Calculated properties

Compound & System & Functional & Remark & Core-level C 1s binding-energy shift (relative to C bonded to 3 H and Si in gaseous SiHMe(OEt)2) [eV] & Initial-state part of the C 1s shift (relative to C bonded to 3 H and Si in gaseous SiHMe(OEt)2) [eV] & Final-state (screening) part of the C 1s shift (relative to C bonded to 3 H and Si in gaseous SiHMe(OEt)2) [eV] \\
\hline
α-cristobalite SiO2 (101) with silanol number αOH = 4.9 nm⁻² (single silanols) & C atom (in a molecule with no bond to the surface; bonded to 3 H and Si) of intact adsorbed SiHMe(OEt)2, 0.61 nm⁻² coverage & r²SCAN ΔSCF on r²SCAN+rVV10 geometries & not checked against measurements & 0.16 & 0.82 & -0.66 \\